Simulation summary

Ti3Ni3N (Fd-3m) by r2SCAN → ΔEf -0.87 eV/atom
SrPu(PO4)2 (C2/m, monoclinic) by r2SCAN+U → ΔEf -3.06 eV/atom
LaScSi (P4/nmm, tetragonal) by r2SCAN → ΔEf -0.70 eV/atom
C6H4Cl5NSTe2 (P-1) by r2SCAN+rVV10 → ΔEf -0.21 eV/atom
AgCd3Br8 (C2/m, monoclinic) by r2SCAN+rVV10 → ΔEf -0.85 eV/atom
Ca3Mg2Zn (P4/mmm, tetragonal) by r2SCAN → ΔEf -0.13 eV/atom
C12H12CuN2O6 (Cc, monoclinic) by r2SCAN+rVV10 → ΔEf -0.41 eV/atom
CaZn5Al7 (Imm2) by r2SCAN → ΔEf -0.08 eV/atom
Tl3La2ScSe6 (C2/m, monoclinic) by r2SCAN+rVV10 → ΔEf -1.56 eV/atom
Ta2WAu (Cmmm) by r2SCAN → ΔEf -0.06 eV/atom
Sr3CaCu4O8 (Pmmm, orthorhombic) by r2SCAN → ΔEf -1.94 eV/atom
Hf5MnCo4 (P4/mmm, tetragonal) by r2SCAN → ΔEf -0.33 eV/atom
NaGdPo2 (R-3m) by r2SCAN+rVV10 → ΔEf -1.27 eV/atom
Nb3Au2 (I4/mmm, tetragonal) by r2SCAN → ΔEf -0.19 eV/atom
ScAsSe (Pnma) by r2SCAN → ΔEf -1.36 eV/atom
Pd7SnBi2As2 (I4/mmm, tetragonal) by r2SCAN → ΔEf -0.37 eV/atom